Formula	Space group	Case	Theory	Remark	Resonance frequency for phonon scattering [THz]
cubic BAs	F-43m	F on As's site, neutral, F relaxed off the site	HSE06 (partly with r2SCAN force constants) + T-matrix	not checked against measurements; from a small supercell, whose images affect the defect strongly	3.2
cubic C	Fd-3m	interstitial F atom (F$_{i}$), uncharged, spin magnetic moment 1 μ$_{B}$	HSE06 (partly with r2SCAN force constants) + T-matrix	not checked against measurements; leaves out scattering by the defect's spin or reorientation; from a small supercell, whose images affect the defect strongly; rough, as an atom is too loosely held to be harmonic	3.1
4H-SiC	-	substitutional Zr impurity at the C site (ZrC), 4H, C k site, +2 charge state, off-center Zr	r2SCAN + T-matrix	not checked against measurements; the defect's scattering is probably a little low; a weak resonance can come from the cell's size	2.7
BN	F-43m	F on N's site, charge +1, 1 unpaired electron	r2SCAN + T-matrix	not checked against measurements; the defect's scattering is probably a little low; a weak resonance can come from the cell's size; leaves out scattering by the defect's spin or reorientation; rough, as an atom is too loosely held to be harmonic	2.4
diamond-cubic Ge	Fd-3m	Y on Ge's site, charge +1, Y relaxed off the site	HSE06 (partly with r2SCAN force constants) + T-matrix	not checked against measurements; from a small supercell, whose images affect the defect strongly; rough, as an atom is too loosely held to be harmonic	0.87
wurtzite AlN	P63mc	Fe on Al's site, neutral, 5 unpaired electrons	HSE06 (partly with r2SCAN force constants) + T-matrix	not checked against measurements; leaves out scattering by the defect's spin or reorientation	5.8
corundum (Al$_{2}$O$_{3}$)	-	substitutional In impurity at the Al site (InAl), charge state q = 0	PBEsol (partly with r2SCAN force constants) + T-matrix	not checked against measurements	4.1